We ran r2SCAN on Al3AsSb2 (Imm2) and found that its lowest q = 0 optical phonon frequency ν_opt (minus sign if imaginary) is 71.93 1/cm, its Tr(κL)/3 at 300 K is 43.95 W/m-K and its average lattice thermal conductivity of the isotopically pure crystal at 300 K is 45.36 W/m-K.

We ran PBEsol on CsRb2LaI6 (R3) and found that its lowest q = 0 optical phonon frequency ν_opt (minus sign if imaginary) is 20.96 1/cm, its mean electronic dielectric constant ε∞ is 3.050, its direction-averaged n(0) is 1.746 and its signed birefringence (nε − nω) is 0.000.

When Ca4PI5 (C2/m) is calculated with PBEsol, the lowest q = 0 optical phonon frequency ν_opt (minus sign if imaginary) is 38.31 1/cm, the mean electronic dielectric constant ε∞ is 4.734 and the direction-averaged n(0) is 2.176.

We ran LDA on 2H-MoTe2 (P63/mmc) and found that its lowest q = 0 optical phonon frequency ν_opt (minus sign if imaginary) is 28.31 1/cm.